formula & symmetry & functional & remark & magnetic moment [μB per atom] \\
\hline
Sr5Ca4C9S3 & P21 & BEEF-vdW & - & 0.0 \\
Li₃TmCuO₄ & P1̄, No. 2 & DFT (PBEsol) & 4f moments left out & 0.0 \\
Pd(NH₂)₂ & Immm, No. 71 & optB86b-vdW & - & 0.0 \\
Pb₃Ta₄O₁₃ & R3m, No. 160 & HSE06 hybrid DFT & - & 0.0 \\
CsPd₅AuI₂ & P4/mmm, No. 123 & r2SCAN meta-GGA & - & 0.0 \\
Mg₂Ga₂Al & Fdd2, No. 43 & r2SCAN meta-GGA & - & 0.0 \\
BaCdTeS & Cmc2₁, No. 36 & vdW-DF-cx & - & 0.0 \\
AgSb2S3Br & P21/m & r2SCAN meta-GGA & - & 0.0 \\
Ra₂Pt₂Ag & Immm, No. 71 & r²SCAN+rVV10 & - & 0.0 \\
ordered CaMgGe₀.₅Si₀.₅ & P4mm, No. 99 & r2SCAN meta-GGA & - & 0.0 \\
BaAu₂H & P6̄m2, No. 187 & r2SCAN meta-GGA & - & 0.0 \\
ThSbN & P4/nmm & r²SCAN+rVV10 & - & 0.0 \\
CsTaF₆ & Pa3̄, No. 205 & r2SCAN meta-GGA & - & 0.0 \\
LiCa₂AlH₂ & P4̄m2, No. 115 & r2SCAN meta-GGA & - & 0.0 \\
RaBaSn₂O₆ & P6̄m2, No. 187 & r2SCAN meta-GGA & - & 0.0 \\
BaPtTe₂ & Cmcm, No. 63 & optB86b-vdW & - & 0.0 \\
TaO2(CNO) & C2/m & r²SCAN+rVV10 & - & 0.0 \\
MoB₄ & R3̄m, No. 166 & r2SCAN meta-GGA & - & 0.0 \\
Li₃Pd₄Pb & P4/mmm, No. 123 & r2SCAN meta-GGA & - & 0.0 \\
Tl₄CaO₃ & R3̄m, No. 166 & HSE06 hybrid DFT & - & 0.0 \\
WReSb & F4̄3m, No. 216 & r2SCAN meta-GGA & - & 0.0 \\
Bi₂GeTe₄ & R3̄m, No. 166 & HSE06+D3 & - & 0.0 \\
NaYSiO₄ & Pnma, No. 62 & r2SCAN meta-GGA & - & 0.0 \\
YbGa₄ & I4/mmm, No. 139 & r2SCAN meta-GGA & - & 0.0 \\
CuTaTe₅ & I4̄, No. 82 & r²SCAN+rVV10 & - & 0.0 \\
LiMg₂In₂ & C2/m, No. 12 & r2SCAN meta-GGA & - & 0.0 \\
CaBe2Sb2 & P-3m1 & r²SCAN+rVV10 & - & 0.0 \\
wurtzite ZnTe & P6₃mc, No. 186 & r²SCAN+rVV10 & - & 0.0 \\
Ca₃TeO₆ & R3, No. 146 & DFT (PBEsol) & - & 0.0 \\
LaCuGeH & P3̄m1, No. 164 & r2SCAN meta-GGA & - & 0.0 \\
Ti₂B₂C & P6₃/mmc, No. 194 & DFT (PBEsol) & - & 0.0 \\
Ti₂NbH₂ & I4/mmm, No. 139 & r2SCAN meta-GGA & - & 0.0 \\